With PBEsol, we obtain for LiMnAs (space group P4/nmm) (+2% uniaxial strain along [110], other dimensions held) a magnetic moment of 0.5 μB per atom.